Cu3Li3P4W (P-43m, cubic) was studied in HSE, where its calculated bandgap energy equals 1.76 eV. Within r²SCAN, HgTi2OTe2 (P4/mmm) is found to have a bulk modulus K of 28 GPa. Within the study of a defect (r²SCAN, against HSE06's band edges), N on O's site in hexagonal La2O3 (P-3m1) is found to have an E_form (mid-gap Fermi level, growth conditions favoring the defect) of 1.01 eV. Within r²SCAN+rVV10, Mg20Sb13 (R-3m, rhombohedral) is found to have a mean atomic volume of 29.4 A^3/atom. Within r²SCAN, Ca4LaLiMg2S8 (C2/m, monoclinic) is found to have an ε_elec from r2SCAN of 4.91. Gd3O(CO3)3(OH) (R3, rhombohedral) was studied in HSE, where its formation enthalpy equals -2.37 eV per atom. Within GGA-PBEsol, Bi4Ge5BO17F (P1) is found to have a mass density of 6.23 g/cc and an energy relative to the most stable decomposition products of 52 meV atom⁻¹. Within a search for surface states (r²SCAN), β-O4SiSr2 (remark: may differ on a face or cut of like energy) is found to have a calculated extent of occupied surface states into the band gap of 0.00 eV. Ag4Bi2CdCr16O56Pb (I4, tetragonal) was studied in r²SCAN, where its formation enthalpy equals -1.56 eV per atom. F48Fe7PtZr8 (C2/m, monoclinic) was studied in r²SCAN+U, where its mass density equals 3.61 g/cc. Within r²SCAN, neutral V_{N} in MgN3ScZr (P3_112, trigonal) (N-rich conditions) is found to have an energy of formation of 3.48 eV. A (103) slab of As2Ir2Sr (I4/mmm, tetragonal) was studied in r²SCAN+rVV10, where its γ_surf equals 0.85 J m⁻². C3La2N6 (C2/m, monoclinic) was studied in r²SCAN, where its mean atomic volume equals 15.0 A^3/atom. A (110) slab of AuPtZr (I4mm, tetragonal) was studied in r²SCAN, where its γ_surf equals 1.47 J m⁻². Within r²SCAN+rVV10, HfLaO6Ta (Pna2_1, orthorhombic) is found to have a formation enthalpy of -3.66 eV per atom. Ba15EuNi16O32 (Pm) was studied in r²SCAN+U, where its bulk modulus K equals 75 GPa. Within r²SCAN, TlBa2W2ReO12 (C2/c) is found to have a net spin moment of 0.00 Bohr magnetons per atom. Within HSE06+D3, AsHgIZn (Pmma, orthorhombic) is found to have a net spin moment of 0.00 Bohr magnetons per atom. A (001) slab of AsO5V (P4/n, tetragonal) was studied in r²SCAN+rVV10, where its VBM depth below vacuum (semi-local functional) equals 9.10 eV and its semilocal EA equals 6.75 eV. CaCuF4 (I4/mcm, tetragonal) was studied in r²SCAN+rVV10, where its Wulff-shape surface energy Σγ_hkl A_hkl/ΣA_hkl equals 0.80 J m⁻², its proportion of the equilibrium particle surface occupied by the dominant facet type equals 43 %, its flatness of the equilibrium crystal shape equals 1, its elongation of the crystal's equilibrium form equals 1.06, its sphericity of the Wulff shape equals 0.94 and its formation energy ΔEf for a 5 nm crystallite equals -3.015 eV per atom. Within PBEsol, at the ground state's structure, La2YB3O9 (C2/c) is found to have an estimated depth of the Ce³⁺ 5d level below the conduction band edge of 0.65 eV. Within HSE, SrTh3CN3 (Pm-3m) is found to have a mean atomic volume of 17.9 A^3/atom. The (3-2-12) surface of HgBe3I6 (R-3) was studied in r²SCAN+rVV10, where its γ_surf equals 0.21 J m⁻². The (10-14) surface of LiNbO3-type MgTiO3 (R3c) was studied in r²SCAN (remark: may be polar), where its γ_surf equals 2.62 J m⁻².